Simulation summary

Compound, Symmetry, System, Functional, Remark, Result, expt.
Nb4CN3, Pm-3m, -, WC, -, computed band gap 0.00 eV, -
KH2PO3Te, Cm, "substitutional germanium impurity at the phosphorus site (Ge_{P}), 1 in 4", DFT-r2SCAN, -, lattice constant a 6.679 Å; lattice constant b 6.457 Å; lattice constant c 6.563 Å; mean distance from the doped site to its 3 nearest neighbours 1.797 Å; change in volume per atom 2.105 %, -
CsCl-type RbI, Pm-3m, -, PBEsol+D3, -, formation energy -1.95 eV per atom, "RbI (B1, Fm-3m): formation enthalpy -333.9 kJ/mol (298.15 K)"
(010)-oriented In3AlGaP5 surface, Cm, 8.1 Å film, PET-OMat-S (machine-learned potential), -, surface energy 0.64 J/m², -
HfZrCN, R3m, "neutral Hf vacancy, 28-atom cell", DFT-r2SCAN, -, mean outward shift of the defect site's first shell of neighbours 0.145 Å; largest shift of a host atom 0.165 Å, -
(100)-oriented HfCoNiSi2 surface, I-4m2, 7.4 Å film, DFT-r2SCAN, "doubtful: the cells may differ in a second way, such as a distortion that only some of them made, so their differences needn't come from the stated change", work function 4.48 eV, -
(10-10)-oriented Bi2Se surface, P-3m1, 10.8 Å film, r2SCAN+D3(BJ)-ATM, doubtful: it includes the strain energy of another functional's geometry, surface energy 0.46 J/m², -
TaNbCN, Imm2, "(100) surface, 7.5 Å film", DFT-PBEsol, -, density of states within about 0.2 eV of the Fermi level 0.676 states/eV per atom, -
TlIn, R-3m, "substitutional lead impurity at the indium site (Pb_{In}), 1 in 16", PET-OMAD-S (machine-learned potential), -, substitution energy -0.04 eV, -
(111)-oriented L12 Ag3Au surface, -, 4.7 Å film, DFT-PBEsol, doubtful, density of states within about 0.2 eV of the Fermi level 0.274 states/eV per atom, -
Cd2SeTe, P3m1, -, HSEsol, -, computed smallest direct gap 0.906 eV, -
TiAl4, -, "(001) film, about 10 Å thick ({310} on the underlying cubic axes)", DFT-PBE, -, work function 3.79 eV, -
β-NaS, -, under +1% of biaxial strain in the (0001) plane, DFT-PBEsol, -, computed widest gap near the Fermi level 1.270 eV; computed gap between filled and empty levels 1.270 eV, -
beta-Ge3N4, P63/m, "(0001) surface, 6.2 Å film", HSE06@PBE, -, ionization energy 7.02 eV, -
(10-10)-oriented ScAlN2 surface, R-3m, 4.4 Å film, DFT-PBE, -, electron affinity 3.32 eV, -
ThTi2O6, C2/c, -, HSEsol, -, computed widest gap near the Fermi level 4.871 eV; computed gap between filled and empty levels 4.871 eV, -